the system with formula (HF)3(H2S)(NH2F) was studied in PySCF (B3LYP-D4), where its percentage of the interaction energy beyond two-body terms equals 33.7 %, its binding energy E_b of the least strongly bound monomer equals 24.2 kJ mol⁻¹ and its maximum stretching of any hydrogen–fluorine bond equals 11.2 pm.